First-principles data

NaTl (space group Fd-3m); r²SCAN; volumetric mass density: 7.19 g/cc; decomposition energy (negative if stable): -16 meV/atom; atomization energy per atom: 1.75 eV atom⁻¹; Fermi-level density of states: 0.26 per eV per atom
SmOCl (space group P4/nmm); AMSET (on r2SCAN's bands); μ_e in the photodiode: 24.9 cm²/(V s); photodiode hole mobility μ_h: 2.8 cm²/(V s)